Simulation summary

methylated amorphous SiO2 (a model of SiOCH), with 2.8 Si-CH3 and 1.4 OH per nm², RuO4 adsorbed on a full inhibitor layer of butanoic acid (bound by nPrCOOH + OH* → C4H7O2* + H2O; 0.7 per nm²), 1.45 nm² cell | optB88-vdW//r²SCAN+rVV10 (remark: not checked against measurements; one patch of a glass that a learned potential made; the slab may have a lower form) | ΔE_ads for the molecularly adsorbed state (negative = stable) -0.45 eV